Sr3Nb2MoO9 in P-3m1 by r²SCAN+U -> partial DOS of Sr 4d states at EF per eV and Sr atom 0.030, partial DOS of Nb 4d states at EF per eV and Nb atom 0.77, partial DOS of Mo 4d states at EF per eV and Mo atom 0.16, partial DOS of O 2p states at EF per eV and O atom 0.035
CaRu2Ga2C in P4/mmm, tetragonal by r²SCAN -> atomic volume 15.5 Å³ per atom
CsHgBr3 in C2/c, monoclinic by r²SCAN+rVV10 -> nearest-neighbour bond length d(Hg–Br) 2.52 angstrom, nearest-neighbour bond length d(Cs–Br) 3.62 angstrom
La2Zn4GeSi3 in P-4m2, tetragonal by r²SCAN -> principal EFG component Vzz at the La site 3.01 ×10²¹ V/m², La-site field-gradient asymmetry parameter 0.20, La quadrupolar coupling constant CQ (absolute value) 15.0 MHz, highest La NQR frequency 3.20 MHz, principal EFG component Vzz at the Ge site -12.4 ×10²¹ V/m², Ge-site field-gradient asymmetry parameter 0.00
CaTaRh2 in P4/mmm, tetragonal by r²SCAN -> interband ε2 averaged over 800–2500 nm 27
Sc2PdGe2 in C2/m, monoclinic by r²SCAN -> principal EFG component Vzz at the Pd site 4.43 ×10²¹ V/m², Pd-site field-gradient asymmetry parameter 0.38, Pd quadrupolar coupling constant CQ (absolute value) 70.6 MHz, highest Pd NQR frequency 20.6 MHz
Cs2AgMgF6 in P4/mmm by r²SCAN shifted to the HSE06 gap -> computed absorption onset relative to the band gap 0.01 eV, threshold energy for direct absorption of 10 per micrometer 1.91 eV, ideal PCE at 0.5 μm absorber thickness (direct transitions only) 24.9 %
Sn3Sb in Imm2, orthorhombic by r²SCAN+rVV10 -> electronic density of states N(EF) with SO coupling 0.42 per eV per atom
Yb4Ru7Sb6 in Im-3m by r²SCAN -> absolute local spin moment on Yb including SOC 0.35 Bohr magnetons, total spin mag. moment incl. SO coupling 3.30 μB per formula unit
SrMg4Pt2 in P42/mnm by r²SCAN -> partial DOS of Sr 4d states at EF per eV and Sr atom 0.47, partial DOS of Pt 5d states at EF per eV and Pt atom 0.14
La4SbSeS2 in P2/m, monoclinic by r²SCAN+rVV10 -> electronic density of states N(EF) with SO coupling 0.44 per eV per atom
Rb2SrRu2O7 in I4/mmm, tetragonal by HSE -> computed direct gap Eg^dir 1.75 eV
Au5In in C2/m, monoclinic by r²SCAN -> computed band-gap energy 0.00 eV
Ca3Mg2In2 in Immm, orthorhombic by r²SCAN -> ⟨V_Bader⟩(Ca) 17.1 Å³, ⟨V_Bader⟩(Mg) 18.4 Å³, ⟨V_Bader⟩(In) 54.5 Å³
C11H12ClFN2O2 in P-1, triclinic by r²SCAN -> r2SCAN band gap without spin-orbit coupling 3.02 eV
CuMnS4 in P21/c, monoclinic by r²SCAN -> Js 0.47 T, spin polarization ratio at the Fermi level 70 %
Y2NiB4O10 in P21/c, monoclinic by r²SCAN+U shifted to the HSE06 gap -> static refractive index n(0) 1.82, ion-clamped dielectric constant 3.31, n at 589 nm 1.84, long-wavelength refractive-index anisotropy 0.035, birefringence at 589 nm 0.037, Abbe number Vd 68
HfFeGa5 in P4/mmm, tetragonal by r²SCAN -> density of states at the Fermi energy 0.36 per eV per atom
HfV4W in F-43m, cubic by r²SCAN -> ωp 2.91 eV, √⟨v_F²⟩ 1.59 ×10⁵ m/s, figure of merit ρ0λ 11.1 ×10⁻¹⁶ Ω m², degree of spin polarization of the current 3 %
TiPd4Sn in C2/m, monoclinic by r²SCAN -> stiffness coefficient c46 -8.1 GPa
TiFe2Co5 in I4/mmm, tetragonal by r²SCAN -> interband ε2 averaged over 800–2500 nm 30
CsErCdTe3 in Cmcm, orthorhombic by r²SCAN+rVV10 -> electron effective mass along a 0.21 m_0, electron effective mass along [001] 1.2 m_0, electron mass parallel to the b-axis 3.2 m_0
NbS2Br2 in C2/m, monoclinic by r²SCAN+rVV10 -> principal EFG component Vzz at the Nb site 6.70 ×10²¹ V/m², Nb-site field-gradient asymmetry parameter 0.20, Nb quadrupolar coupling constant CQ (absolute value) 51.8 MHz, highest Nb NQR frequency 8.61 MHz, principal EFG component Vzz at the Br site -26.2 ×10²¹ V/m², Br-site field-gradient asymmetry parameter 0.78
CaPd4Si3 in P4/mmm, tetragonal by r²SCAN -> ε″ (interband, 0.5 eV) 62, ε″ (interband, 0.75 eV) 53, ε″ (interband, 1 eV) 41, ε″ (interband, 1.25 eV) 37, ε″ (interband, 1.5 eV) 21, ε″ (interband, 2 eV) 11
KNaAg2I4 in I222, orthorhombic by r²SCAN+rVV10 -> atomic volume 36.2 Å³ per atom
MnScAlS4 in Imma, orthorhombic by r²SCAN -> electron effective mass m* 0.55 m_0
FrNiI3 in P63/mmc, hexagonal by r²SCAN+U+rVV10 -> Weiss temperature θW -52 K
RhMoO4 in I41md, tetragonal by r²SCAN+U -> ΔHf -1.59 eV per atom
PtAu5Zn8 in I-4, tetragonal by r²SCAN -> occupation n_5d per Pt atom 9.4, Pt 5d-band center vs. EF (occupied states) -3.42 eV, occupation n_5d per Au atom 9.8, Au 5d-band center vs. EF (occupied states) -4.99 eV, occupation n_3d per Zn atom 10, Zn 3d-band center vs. EF (occupied states) -7.67 eV
Ba2LaRh in P4/nmm by r²SCAN -> shear elastic modulus 10.0 GPa, elastic modulus (E) 25.4 GPa, Poisson's ratio 0.27, mass density 4.93 g/cm³, hydrostatic bulk modulus 17.8 GPa, universal anisotropy index A^U 0.40
Li2Fe2O(PO4)2F in P1, triclinic by r²SCAN+U shifted to the HSE06 gap -> static refractive index n(0) 2.06, ion-clamped dielectric constant 4.23, n at 589 nm 2.47, long-wavelength refractive-index anisotropy 0.236, birefringence at 589 nm 0.503, threshold energy for direct absorption of 1 per micrometer 1.84 eV
RaYCuCoO5 in P4/nmm by r²SCAN+U -> occupation n_4d per Y atom 1.2, VBM-referenced center of mass of the occupied Y 4d partial DOS -3.09 eV, occupation n_3d per Cu atom 9.2, VBM-referenced center of mass of the occupied Cu 3d partial DOS -3.66 eV, occupation n_3d per Co atom 6.9, VBM-referenced center of mass of the occupied Co 3d partial DOS -4.45 eV